Relaxed structures from a DFT study of the etch step (*Ge)2(*GeH)Ge(OH) + H2O(g) → (*Ge)(*GeH)Ge(OH)2 + *GeH (H2O breaking the Ge-Ge back bond) on Ge(100)-(2×1), with one H on each dimer atom

They can include metastable forms, forms that only their symmetry keeps from distorting, and reference structures, such as a clean host or a free molecule. Many lattices were held, and may come from another functional. Learned potentials proposed many of the starting structures, and made any amorphous part.

A slab (56 Ge, 26 H and 2 O atoms), relaxed in r2SCAN+rVV10 with the first 32 atoms held:
84
Lattice="11.3135 0 0 0 11.3135 0 0 0 25" pbc="T T F"
H 3.677 0.849 6.007
H 9.331 0.846 6
H 4.808 1.98 6.007
H 10.467 1.982 6
H 0.846 3.674 6
H 6.505 3.677 6.007
H 1.982 4.811 6
H 7.637 4.808 6.007
H 3.674 6.503 6
H 9.334 6.505 6.007
H 4.811 7.639 6
H 10.465 7.637 6.007
H 0.849 9.334 6.007
H 6.503 9.331 6
H 1.98 10.465 6.007
H 7.639 10.467 6
Ge 2.828 0 6.937
Ge 8.485 0 6.937
Ge 0 2.828 6.937
Ge 5.657 2.828 6.937
Ge 2.828 5.657 6.937
Ge 8.485 5.657 6.937
Ge 0 8.485 6.937
Ge 5.657 8.485 6.937
Ge 1.414 1.414 8.352
Ge 7.071 1.414 8.352
Ge 4.243 4.243 8.352
Ge 9.899 4.243 8.352
Ge 1.414 7.071 8.352
Ge 7.071 7.071 8.352
Ge 4.243 9.899 8.352
Ge 9.899 9.899 8.352
Ge 11.294 0.019 9.764
Ge 8.512 2.801 9.762
Ge 2.803 2.855 9.763
Ge 0.019 5.636 9.761
Ge 5.635 5.678 9.763
Ge 2.851 8.462 9.764
Ge 8.462 8.507 9.765
Ge 5.677 11.295 9.76
Ge 4.241 1.416 11.091
Ge 7.072 4.238 11.089
Ge 9.903 7.074 11.097
Ge 1.412 9.894 11.097
Ge 9.902 1.411 11.265
Ge 1.414 4.251 11.262
Ge 4.239 7.066 11.264
Ge 7.069 9.903 11.258
Ge 2.826 0.002 12.459
Ge 5.655 2.83 12.461
Ge 8.488 5.652 12.458
Ge 0.011 8.473 12.474
Ge 0.006 2.831 12.724
Ge 2.819 5.663 12.737
Ge 5.646 8.495 12.716
Ge 8.486 11.308 12.726
Ge 1.495 1.334 14.022
Ge 6.99 1.489 14.019
Ge 4.297 4.152 14.017
Ge 9.827 4.324 14.024
Ge 7.159 7.013 14
Ge 9.985 9.818 14.019
Ge 4.151 9.979 14.022
Ge 1.343 7.151 14.055
Ge 6.193 5.115 15.215
Ge 5.13 0.521 15.283
Ge 3.363 2.287 15.288
Ge 7.975 3.34 15.284
Ge 10.788 6.184 15.298
Ge 9.022 7.953 15.28
Ge 2.3 9.018 15.308
Ge 0.531 10.786 15.285
O 2.834 5.759 16.596
H 5.512 0.146 16.735
H 2.982 2.657 16.743
H 8.329 2.982 16.747
H 8.621 8.332 16.728
H 0.139 11.179 16.729
H 3.781 5.756 16.838
H 11.129 5.802 16.757
H 2.685 8.675 16.761
O 5.591 5.54 16.888
H 2.455 5.033 17.099
H 6.246 6.029 17.399

A slab (56 Ge, 26 H and 2 O atoms), relaxed in r2SCAN+rVV10 with the first 32 atoms held:
84
Lattice="11.3135 0 0 0 11.3135 0 0 0 25" pbc="T T F"
H 3.677 0.849 6.007
H 9.331 0.846 6
H 4.808 1.98 6.007
H 10.467 1.982 6
H 0.846 3.674 6
H 6.505 3.677 6.007
H 1.982 4.811 6
H 7.637 4.808 6.007
H 3.674 6.503 6
H 9.334 6.505 6.007
H 4.811 7.639 6
H 10.465 7.637 6.007
H 0.849 9.334 6.007
H 6.503 9.331 6
H 1.98 10.465 6.007
H 7.639 10.467 6
Ge 2.828 0 6.937
Ge 8.485 0 6.937
Ge 0 2.828 6.937
Ge 5.657 2.828 6.937
Ge 2.828 5.657 6.937
Ge 8.485 5.657 6.937
Ge 0 8.485 6.937
Ge 5.657 8.485 6.937
Ge 1.414 1.414 8.352
Ge 7.071 1.414 8.352
Ge 4.243 4.243 8.352
Ge 9.899 4.243 8.352
Ge 1.414 7.071 8.352
Ge 7.071 7.071 8.352
Ge 4.243 9.899 8.352
Ge 9.899 9.899 8.352
Ge 11.293 0.025 9.762
Ge 2.811 2.848 9.756
Ge 8.511 2.812 9.766
Ge 11.302 5.648 9.752
Ge 5.641 5.681 9.764
Ge 2.863 8.462 9.76
Ge 8.462 8.501 9.773
Ge 5.684 11.278 9.771
Ge 4.262 1.421 11.093
Ge 7.089 4.264 11.103
Ge 9.877 7.065 11.129
Ge 1.431 9.906 11.08
Ge 1.378 4.241 11.199
Ge 9.898 1.417 11.262
Ge 4.249 7.066 11.267
Ge 7.068 9.872 11.288
Ge 0.015 8.498 12.44
Ge 2.85 0.001 12.453
Ge 5.676 2.85 12.454
Ge 8.476 5.646 12.543
Ge 2.755 5.658 12.637
Ge 8.476 0.009 12.72
Ge 0.028 2.828 12.704
Ge 5.662 8.447 12.79
Ge 4.188 4.133 13.885
Ge 1.523 1.343 14.008
Ge 6.99 1.513 14.023
Ge 9.893 4.315 14.041
Ge 1.344 7.163 13.996
Ge 10.02 9.864 13.979
Ge 4.173 9.993 14.035
Ge 7.192 6.989 14.165
H 5.096 5.107 14.649
Ge 5.125 0.561 15.293
Ge 3.356 2.327 15.285
Ge 8.165 3.191 15.35
Ge 10.831 6.208 15.303
Ge 9.114 8.025 15.272
Ge 2.305 9.021 15.274
Ge 0.552 10.804 15.262
Ge 6.934 5.254 15.979
H 5.504 0.192 16.746
H 8.693 2.616 16.685
H 2.965 2.747 16.716
H 11.254 5.847 16.742
H 8.784 8.478 16.718
H 2.663 8.631 16.727
H 0.153 11.181 16.708
O 5.42 5.163 16.953
O 8.129 5.726 17.264
H 7.979 6.612 17.615
H 5.68 5.128 17.882

A slab (56 Ge, 26 H and 2 O atoms), relaxed in r2SCAN+rVV10 with the first 32 atoms held:
84
Lattice="11.3135 0 0 0 11.3135 0 0 0 25" pbc="T T F"
H 3.677 0.849 6.007
H 9.331 0.846 6
H 4.808 1.98 6.007
H 10.467 1.982 6
H 0.846 3.674 6
H 6.505 3.677 6.007
H 1.982 4.811 6
H 7.637 4.808 6.007
H 3.674 6.503 6
H 9.334 6.505 6.007
H 4.811 7.639 6
H 10.465 7.637 6.007
H 0.849 9.334 6.007
H 6.503 9.331 6
H 1.98 10.465 6.007
H 7.639 10.467 6
Ge 2.828 0 6.937
Ge 8.485 0 6.937
Ge 0 2.828 6.937
Ge 5.657 2.828 6.937
Ge 2.828 5.657 6.937
Ge 8.485 5.657 6.937
Ge 0 8.485 6.937
Ge 5.657 8.485 6.937
Ge 1.414 1.414 8.352
Ge 7.071 1.414 8.352
Ge 4.243 4.243 8.352
Ge 9.899 4.243 8.352
Ge 1.414 7.071 8.352
Ge 7.071 7.071 8.352
Ge 4.243 9.899 8.352
Ge 9.899 9.899 8.352
Ge 11.293 0.02 9.763
Ge 8.511 2.803 9.762
Ge 2.803 2.855 9.763
Ge 0.018 5.637 9.761
Ge 5.634 5.679 9.763
Ge 2.852 8.462 9.764
Ge 8.461 8.509 9.764
Ge 5.677 11.295 9.76
Ge 4.242 1.417 11.091
Ge 7.072 4.239 11.089
Ge 9.902 7.077 11.097
Ge 1.413 9.895 11.095
Ge 9.902 1.412 11.265
Ge 1.413 4.251 11.262
Ge 4.24 7.066 11.265
Ge 7.07 9.904 11.258
Ge 2.828 0 12.458
Ge 5.656 2.83 12.461
Ge 8.488 5.652 12.457
Ge 0.014 8.474 12.474
Ge 0.005 2.832 12.725
Ge 2.818 5.664 12.735
Ge 5.651 8.494 12.718
Ge 8.488 11.309 12.726
Ge 1.496 1.333 14.02
Ge 6.991 1.489 14.017
Ge 4.299 4.154 14.014
Ge 9.826 4.325 14.023
Ge 7.16 7.013 14.003
Ge 9.99 9.82 14.018
Ge 4.153 9.977 14.022
Ge 1.344 7.151 14.056
Ge 6.194 5.113 15.217
Ge 5.132 0.52 15.282
Ge 3.366 2.286 15.283
Ge 7.974 3.341 15.28
Ge 10.788 6.183 15.297
Ge 9.025 7.955 15.28
Ge 2.304 9.015 15.31
Ge 0.537 10.784 15.287
O 2.843 5.759 16.583
H 5.511 0.147 16.735
H 2.985 2.655 16.739
H 8.323 2.991 16.746
H 8.62 8.332 16.728
H 0.143 11.178 16.731
H 3.789 5.753 16.826
H 11.131 5.799 16.755
H 2.692 8.672 16.763
O 5.597 5.522 16.897
H 2.483 4.974 17.008
H 6.239 6.035 17.4

A slab (56 Ge, 26 H and 2 O atoms), relaxed in r2SCAN+rVV10 with the first 32 atoms held:
84
Lattice="11.3135 0 0 0 11.3135 0 0 0 25" pbc="T T F"
H 3.677 0.849 6.007
H 9.331 0.846 6
H 4.808 1.98 6.007
H 10.467 1.982 6
H 0.846 3.674 6
H 6.505 3.677 6.007
H 1.982 4.811 6
H 7.637 4.808 6.007
H 3.674 6.503 6
H 9.334 6.505 6.007
H 4.811 7.639 6
H 10.465 7.637 6.007
H 0.849 9.334 6.007
H 6.503 9.331 6
H 1.98 10.465 6.007
H 7.639 10.467 6
Ge 2.828 0 6.937
Ge 8.485 0 6.937
Ge 0 2.828 6.937
Ge 5.657 2.828 6.937
Ge 2.828 5.657 6.937
Ge 8.485 5.657 6.937
Ge 0 8.485 6.937
Ge 5.657 8.485 6.937
Ge 1.414 1.414 8.352
Ge 7.071 1.414 8.352
Ge 4.243 4.243 8.352
Ge 9.899 4.243 8.352
Ge 1.414 7.071 8.352
Ge 7.071 7.071 8.352
Ge 4.243 9.899 8.352
Ge 9.899 9.899 8.352
Ge 11.291 0.021 9.763
Ge 8.508 2.803 9.765
Ge 2.808 2.851 9.764
Ge 0.021 5.636 9.761
Ge 5.636 5.676 9.764
Ge 2.853 8.459 9.763
Ge 8.459 8.512 9.761
Ge 5.677 11.297 9.762
Ge 4.244 1.417 11.1
Ge 7.067 4.235 11.097
Ge 9.896 7.072 11.088
Ge 1.417 9.897 11.09
Ge 9.899 1.411 11.266
Ge 1.414 4.242 11.258
Ge 4.244 7.065 11.265
Ge 7.07 9.907 11.259
Ge 5.66 2.824 12.482
Ge 8.49 5.649 12.454
Ge 0 8.483 12.456
Ge 2.83 11.311 12.46
Ge 8.479 0.001 12.735
Ge 0.005 2.828 12.721
Ge 2.827 5.652 12.728
Ge 5.651 8.498 12.716
Ge 1.499 1.335 14.015
Ge 4.304 4.15 14.04
Ge 9.822 4.314 14.015
Ge 7.163 7.014 13.995
Ge 1.335 7.152 14.018
Ge 9.985 9.82 14.018
Ge 4.167 9.989 14.026
Ge 6.991 1.489 14.053
Ge 6.209 5.123 15.223
Ge 5.123 0.527 15.317
Ge 3.35 2.284 15.307
Ge 7.984 3.345 15.299
Ge 10.79 6.176 15.278
Ge 9.029 7.949 15.276
Ge 2.302 9.014 15.279
Ge 0.535 10.784 15.278
H 2.902 2.664 16.736
H 11.16 5.803 16.733
H 8.629 8.32 16.727
H 2.675 8.633 16.731
H 0.154 11.163 16.729
H 5.483 0.105 16.757
H 8.38 3.019 16.752
O 5.692 5.56 16.925
H 6.297 6.201 17.315
H 5.615 3.872 17.642
O 5.692 2.899 17.664
H 4.974 2.6 18.23

A slab (56 Ge, 26 H and 2 O atoms), relaxed in r2SCAN+rVV10 with the first 32 atoms held:
84
Lattice="11.3135 0 0 0 11.3135 0 0 0 25" pbc="T T F"
H 3.677 0.849 6.007
H 9.331 0.846 6
H 4.808 1.98 6.007
H 10.467 1.982 6
H 0.846 3.674 6
H 6.505 3.677 6.007
H 1.982 4.811 6
H 7.637 4.808 6.007
H 3.674 6.503 6
H 9.334 6.505 6.007
H 4.811 7.639 6
H 10.465 7.637 6.007
H 0.849 9.334 6.007
H 6.503 9.331 6
H 1.98 10.465 6.007
H 7.639 10.467 6
Ge 2.828 0 6.937
Ge 8.485 0 6.937
Ge 0 2.828 6.937
Ge 5.657 2.828 6.937
Ge 2.828 5.657 6.937
Ge 8.485 5.657 6.937
Ge 0 8.485 6.937
Ge 5.657 8.485 6.937
Ge 1.414 1.414 8.352
Ge 7.071 1.414 8.352
Ge 4.243 4.243 8.352
Ge 9.899 4.243 8.352
Ge 1.414 7.071 8.352
Ge 7.071 7.071 8.352
Ge 4.243 9.899 8.352
Ge 9.899 9.899 8.352
Ge 11.293 0.02 9.763
Ge 8.512 2.803 9.763
Ge 2.804 2.855 9.764
Ge 0.018 5.638 9.762
Ge 5.636 5.678 9.763
Ge 2.852 8.462 9.764
Ge 8.462 8.509 9.763
Ge 5.678 11.294 9.759
Ge 4.244 1.416 11.09
Ge 7.074 4.24 11.09
Ge 9.901 7.076 11.097
Ge 1.413 9.895 11.095
Ge 9.904 1.412 11.264
Ge 1.413 4.25 11.26
Ge 4.243 7.067 11.263
Ge 7.07 9.903 11.258
Ge 2.83 -0.001 12.457
Ge 5.659 2.83 12.46
Ge 8.489 5.651 12.461
Ge 0.014 8.474 12.473
Ge 0.007 2.83 12.723
Ge 2.823 5.662 12.73
Ge 5.654 8.492 12.718
Ge 8.49 11.307 12.725
Ge 1.499 1.334 14.018
Ge 6.995 1.489 14.016
Ge 4.303 4.154 14.012
Ge 9.83 4.323 14.023
Ge 7.164 7.013 14.008
Ge 1.349 7.151 14.05
Ge 9.992 9.821 14.02
Ge 4.158 9.977 14.02
Ge 6.197 5.111 15.217
Ge 5.135 0.522 15.28
Ge 3.369 2.287 15.279
Ge 7.978 3.339 15.282
Ge 10.795 6.183 15.29
Ge 9.031 7.954 15.282
Ge 2.307 9.017 15.303
Ge 0.541 10.785 15.284
O 2.854 5.774 16.559
H 5.512 0.154 16.734
H 2.987 2.659 16.734
H 8.329 2.985 16.748
H 11.14 5.795 16.747
H 8.628 8.326 16.732
H 0.152 11.176 16.73
H 3.797 5.753 16.811
H 2.695 8.676 16.756
O 5.597 5.516 16.898
H 2.46 5.037 17.036
H 6.233 6.04 17.396

A slab (56 Ge, 26 H and 2 O atoms), relaxed in r2SCAN+rVV10 with the first 32 atoms held:
84
Lattice="11.3135 0 0 0 11.3135 0 0 0 25" pbc="T T F"
H 3.677 0.849 6.007
H 9.331 0.846 6
H 4.808 1.98 6.007
H 10.467 1.982 6
H 0.846 3.674 6
H 6.505 3.677 6.007
H 1.982 4.811 6
H 7.637 4.808 6.007
H 3.674 6.503 6
H 9.334 6.505 6.007
H 4.811 7.639 6
H 10.465 7.637 6.007
H 0.849 9.334 6.007
H 6.503 9.331 6
H 1.98 10.465 6.007
H 7.639 10.467 6
Ge 2.828 0 6.937
Ge 8.485 0 6.937
Ge 0 2.828 6.937
Ge 5.657 2.828 6.937
Ge 2.828 5.657 6.937
Ge 8.485 5.657 6.937
Ge 0 8.485 6.937
Ge 5.657 8.485 6.937
Ge 1.414 1.414 8.352
Ge 7.071 1.414 8.352
Ge 4.243 4.243 8.352
Ge 9.899 4.243 8.352
Ge 1.414 7.071 8.352
Ge 7.071 7.071 8.352
Ge 4.243 9.899 8.352
Ge 9.899 9.899 8.352
Ge 5.664 0.013 9.753
Ge 11.288 0.021 9.761
Ge 8.499 2.805 9.767
Ge 2.814 2.852 9.773
Ge 0.036 5.629 9.772
Ge 5.632 5.674 9.764
Ge 2.852 8.449 9.76
Ge 8.465 8.503 9.755
Ge 4.252 1.441 11.131
Ge 7.044 4.222 11.106
Ge 9.894 7.055 11.093
Ge 1.411 9.886 11.078
Ge 7.076 9.941 11.199
Ge 9.896 1.419 11.261
Ge 1.446 4.247 11.288
Ge 4.247 7.064 11.269
Ge 2.814 11.306 12.439
Ge 8.468 5.63 12.452
Ge 0.003 8.468 12.452
Ge 5.663 2.844 12.554
Ge 5.651 8.567 12.634
Ge 0.001 2.831 12.717
Ge 8.483 11.296 12.709
Ge 2.873 5.649 12.796
Ge 7.192 7.136 13.872
Ge 1.467 1.305 13.989
Ge 9.811 4.322 14.018
Ge 1.328 7.146 14.032
Ge 9.983 9.807 14.005
Ge 4.153 9.982 13.995
Ge 6.996 1.429 14.051
Ge 4.327 4.124 14.185
H 6.218 6.247 14.676
Ge 5.097 0.492 15.313
Ge 3.288 2.215 15.311
Ge 10.765 6.186 15.288
Ge 9.008 7.964 15.272
Ge 2.298 9.013 15.274
Ge 0.52 10.771 15.267
Ge 8.138 3.155 15.355
Ge 6.061 4.353 16.017
H 5.468 0.049 16.743
H 2.811 2.529 16.742
H 8.723 2.612 16.679
H 11.122 5.81 16.744
H 6.255 6.582 16.711
H 8.566 8.341 16.705
H 2.693 8.645 16.723
H 0.138 11.163 16.713
O 5.521 3.118 17.214
O 6.094 5.74 17.152
H 5.161 3.558 17.995

A slab (56 Ge, 26 H and 2 O atoms), relaxed in r2SCAN+rVV10 with the first 32 atoms held:
84
Lattice="11.3135 0 0 0 11.3135 0 0 0 25" pbc="T T F"
H 3.677 0.849 6.007
H 9.331 0.846 6
H 4.808 1.98 6.007
H 10.467 1.982 6
H 0.846 3.674 6
H 6.505 3.677 6.007
H 1.982 4.811 6
H 7.637 4.808 6.007
H 3.674 6.503 6
H 9.334 6.505 6.007
H 4.811 7.639 6
H 10.465 7.637 6.007
H 0.849 9.334 6.007
H 6.503 9.331 6
H 1.98 10.465 6.007
H 7.639 10.467 6
Ge 2.828 0 6.937
Ge 8.485 0 6.937
Ge 0 2.828 6.937
Ge 5.657 2.828 6.937
Ge 2.828 5.657 6.937
Ge 8.485 5.657 6.937
Ge 0 8.485 6.937
Ge 5.657 8.485 6.937
Ge 1.414 1.414 8.352
Ge 7.071 1.414 8.352
Ge 4.243 4.243 8.352
Ge 9.899 4.243 8.352
Ge 1.414 7.071 8.352
Ge 7.071 7.071 8.352
Ge 4.243 9.899 8.352
Ge 9.899 9.899 8.352
Ge 5.664 0.012 9.752
Ge 11.289 0.021 9.761
Ge 8.499 2.804 9.766
Ge 2.812 2.852 9.773
Ge 0.038 5.628 9.771
Ge 5.631 5.675 9.765
Ge 2.851 8.449 9.761
Ge 8.466 8.503 9.755
Ge 4.249 1.44 11.129
Ge 7.047 4.226 11.103
Ge 9.898 7.055 11.09
Ge 1.409 9.884 11.079
Ge 7.074 9.937 11.198
Ge 9.896 1.418 11.259
Ge 1.445 4.246 11.292
Ge 4.246 7.064 11.271
Ge 8.467 5.641 12.448
Ge 2.815 11.302 12.439
Ge 5.659 2.848 12.545
Ge 0 8.466 12.455
Ge 5.658 8.559 12.637
Ge 11.31 2.831 12.72
Ge 8.489 11.287 12.702
Ge 2.869 5.652 12.801
Ge 7.179 7.117 13.882
Ge 1.461 1.296 13.986
Ge 6.997 1.424 14.029
Ge 9.813 4.333 14.016
Ge 1.318 7.142 14.038
Ge 9.969 9.79 14.01
Ge 4.145 9.963 13.995
Ge 4.319 4.116 14.184
H 6.198 6.199 14.622
Ge 5.092 0.489 15.285
Ge 3.278 2.211 15.308
Ge 8.124 3.159 15.333
Ge 10.75 6.196 15.302
Ge 8.977 7.959 15.288
Ge 2.288 9.009 15.279
Ge 0.508 10.765 15.263
Ge 6.055 4.38 15.991
H 5.481 0.082 16.729
H 2.822 2.511 16.748
H 8.685 2.61 16.672
H 8.554 8.355 16.717
H 2.685 8.648 16.729
H 0.131 11.164 16.709
H 11.119 5.807 16.752
O 6.18 5.907 16.928
O 5.422 3.327 17.332
H 5.997 2.577 17.518
H 5.974 5.669 17.843

A slab (56 Ge, 26 H and 2 O atoms), relaxed in r2SCAN+rVV10 with the first 32 atoms held:
84
Lattice="11.3135 0 0 0 11.3135 0 0 0 25" pbc="T T F"
H 3.677 0.848 6.007
H 9.331 0.846 6
H 4.808 1.98 6.007
H 10.467 1.982 6
H 0.846 3.674 6
H 6.505 3.677 6.007
H 1.982 4.811 6
H 7.637 4.808 6.007
H 3.674 6.503 6
H 9.334 6.505 6.007
H 4.811 7.639 6
H 10.465 7.637 6.007
H 0.848 9.334 6.007
H 6.503 9.331 6
H 1.98 10.465 6.007
H 7.639 10.467 6
Ge 2.828 0 6.937
Ge 8.485 0 6.937
Ge 0 2.828 6.937
Ge 5.657 2.828 6.937
Ge 2.828 5.657 6.937
Ge 8.485 5.657 6.937
Ge 0 8.485 6.937
Ge 5.657 8.485 6.937
Ge 1.414 1.414 8.352
Ge 7.071 1.414 8.352
Ge 4.243 4.243 8.352
Ge 9.899 4.243 8.352
Ge 1.414 7.071 8.352
Ge 7.071 7.071 8.352
Ge 4.243 9.899 8.352
Ge 9.899 9.899 8.352
Ge 11.293 0.024 9.761
Ge 2.811 2.848 9.757
Ge 8.51 2.813 9.768
Ge 11.299 5.65 9.755
Ge 5.64 5.681 9.766
Ge 2.864 8.462 9.761
Ge 8.461 8.5 9.774
Ge 5.683 11.279 9.774
Ge 4.258 1.42 11.098
Ge 7.093 4.27 11.108
Ge 9.872 7.062 11.135
Ge 1.427 9.902 11.08
Ge 1.373 4.237 11.201
Ge 9.895 1.413 11.262
Ge 4.249 7.066 11.271
Ge 7.064 9.866 11.29
Ge 0.009 8.497 12.443
Ge 5.688 2.846 12.456
Ge 2.844 11.31 12.456
Ge 8.471 5.649 12.56
Ge 2.746 5.663 12.637
Ge 0.017 2.829 12.71
Ge 8.481 11.309 12.719
Ge 5.664 8.438 12.8
Ge 4.179 4.121 13.873
Ge 1.503 1.33 14.008
Ge 6.993 1.501 14.024
Ge 1.332 7.159 14.003
Ge 10.008 9.843 13.991
Ge 4.167 9.984 14.034
Ge 9.886 4.313 14.058
Ge 7.187 6.982 14.192
H 5.062 5.091 14.689
Ge 5.126 0.547 15.291
Ge 3.348 2.305 15.272
Ge 10.822 6.213 15.322
Ge 9.098 8.023 15.316
Ge 2.3 9.017 15.278
Ge 0.539 10.793 15.269
Ge 8.161 3.172 15.364
Ge 6.957 5.247 16.027
H 5.501 0.188 16.747
H 8.702 2.584 16.688
H 2.974 2.751 16.705
H 4.74 4.991 16.743
H 8.785 8.508 16.745
H 2.668 8.623 16.728
H 0.146 11.176 16.715
H 11.264 5.839 16.752
O 5.578 5.196 17.171
O 8.19 5.802 17.221
H 7.75 6.108 18.023
